the gas-phase reaction GeH3(NMe2) → GeH4 + MeN=CH2 was studied in CCSD(T)//PBE0-D3(BJ) (remark: not checked against measurements), where its ΔH(298 K) of reaction equals 86.2 kJ/mol.
the gas-phase reaction Ru(dmpd)2 → Ru(CH3C(CH2)CHC(CH2)CH2) + Hdmpd (Hdmpd: 2,4-dimethyl-1,3-pentadiene, dmpd: 2,4-dimethylpentadienyl) was studied in rev-vdW-DF2//PBE0-D3(BJ) (remark: not checked against measurements), where its enthalpy change for the reaction at 298 K equals 392.0 kJ/mol.